We ran r²SCAN on B12KY (Fm-3m, #225) and found that its mean Bader charge (K) is 0.78 e, its mean Bader charge (Y) is 2.12 e and its mean Bader charge (B) is -0.24 e.
When Fe2MgPd8 (C2/m, #12) is calculated with r²SCAN, the mean Bader charge (Mg) is 1.61 e, the mean Bader charge (Fe) is 0.80 e and the mean Bader charge (Pd) is -0.40 e.
We ran r²SCAN on Ca2B2O5 (P21/c) and found that its mean Bader charge (Ca) is 1.63 e, its mean Bader charge (B) is 2.41 e and its mean Bader charge (O) is -1.62 e.
We ran r²SCAN on F7O4Y5 (Aea2, #41) and found that its mean Bader charge (Y) is 2.31 e, its mean Bader charge (O) is -1.43 e and its mean Bader charge (F) is -0.84 e.
When K2Co(H2P2O7)2·2H2O (P-1, #2) is calculated with r²SCAN+U, the mean Bader charge (K) is 0.91 e, the mean Bader charge (Co) is 1.50 e, the mean Bader charge (H) is 0.66 e, the mean Bader charge (P) is 3.87 e and the mean Bader charge (O) is -1.50 e.
We ran r²SCAN on C2Co17Sc2 (C2/m, #12) and found that its mean Bader charge (Sc) is 1.69 e, its mean Bader charge (Co) is -0.05 e and its mean Bader charge (C) is -1.30 e.
When B4PdSc (Pbam, #55) is calculated with r²SCAN, the mean Bader charge (Sc) is 1.72 e, the mean Bader charge (Pd) is -0.15 e and the mean Bader charge (B) is -0.39 e.
We ran r²SCAN on SrLa2Ni2 (P4/mbm) and found that its mean Bader charge (Sr) is 0.81 e, its mean Bader charge (La) is 0.97 e and its mean Bader charge (Ni) is -1.38 e.